DFT results

rVV10 run on Mo3ZrSe2Te6 (P3m1, #156) (remark: without LO-TO splitting) finished: highest-frequency Γ mode without LO–TO splitting = 284 cm⁻¹
GGA-PBEsol run on InBa2AsO6 (Fm-3m, #225) finished: shear modulus (VRH average) = 90.94 GPa, VRH Young's modulus = 226.4 GPa, single-crystal elastic constant C11 = 259.8 GPa, single-crystal elastic constant C12 = 91.60 GPa, single-crystal elastic constant C44 = 95.83 GPa, ν (Hill average) = 0.244
HSE06 run on Cu2AlSi2 (P-3m1) finished: electronic DOS in a window of about ±0.2 eV centered on the Fermi energy = 0.305 states/eV per atom
GGA-PBEsol run on SrVNO2 (Ima2), on the lattice of SrNbNO2 (remark: without LO-TO splitting) finished: highest-frequency Γ mode without LO–TO splitting = 905 cm⁻¹
PET-OMat-S (machine-learned potential) run on SnAu4Y (P6/mmm, #191) (remark: without LO-TO splitting) finished: highest-frequency Γ mode without LO–TO splitting = 165 cm⁻¹
rVV10 run on ordered GaTe0.5S0.5 (P63mc, #186), (0001)-plane biaxial strain: +2.4%, cell clamped out of plane (remark: without LO-TO splitting) finished: highest-frequency Γ mode without LO–TO splitting = 270 cm⁻¹
r2SCAN+SOC run on CsTl2InBr4 (P2/m), on the lattice of RbTl2InBr4 finished: calculated direct band gap = 2.170 eV
r²SCAN run on half-Heusler IrZrSb (remark: without LO-TO splitting) finished: highest-frequency Γ mode without LO–TO splitting = 202 cm⁻¹